Within DFT (PBE), RuIr (Cmmm) (remark: doubtful: it includes the strain energy of another functional's geometry) is found to have a formation energy of 0.43 eV per atom.

SrLi (Pm-3m) was studied in DFT (PBEsol), where its volume equals 36.9 Å³ per atom.

MnTe (R-3m, No. 166) was studied in PET-OMat-S (machine-learned potential), where its formation energy equals -0.08 eV per atom. Experimentally, MnTe (NiAs type, P63/mmc) has a formation enthalpy of -111.3 kJ/mol.

Within DFT (PBE), MgSn5O6 (Cm, No. 8) (remark: doubtful: it includes the strain energy of another functional's geometry) is found to have a formation energy of -1.30 eV per atom.